First-principles data

| Crystal | Symmetry | System | Functional | Computed VBM–CBM gap [eV] | experiment |
|---|---|---|---|---|---|
| (1 1 0)-oriented B2 C1 S1 surface | I-42d, No. 122 | 10.2 Å slab | HSEsol | 1.5 | - |
| (1 0 0)-oriented Ag2 Ge1 S2 Se1 surface | Cmc21, No. 36 | 5.9 Å slab | GW (G0W0 from PBEsol) | 3.1 | - |
| Mg3RhAg2 | - | (101) film, about 9 Å thick (on the ordered crystal's own axes) | HSE06 | 0.0 | - |
| (1 0 0)-oriented Ni3 Si1 surface | I4/mmm, No. 139 | 5.2 Å slab | HSE06 | 0.0 | bulk Ni3 Si1 (Pm-3m): band gap = 0 eV (metallic, no gap) |
| Bi1 Br4 Te2 | P-1, No. 2 | sheet, thickness of 2 layers | LDA | 1.1 | - |
| (11-20)-oriented Br6 Cd1 In1 Tl1 surface | P312, No. 149 | 7.0 Å slab | HSE06 | 4.0 | - |
| (1 1 0)-oriented Fe1 Ru2 Ta1 surface | Fm-3m, No. 225 | 6.5 Å slab | LDA | 0.0 | - |
| Ni2Sn3 | R-3c | (0001) surface, 10.9 Å film | HSEsol | 0.0 | - |